Calculated properties

- CsRe4O12 [Im-3m]: DFT (r2SCAN) ΔH_f -1.65 eV atom⁻¹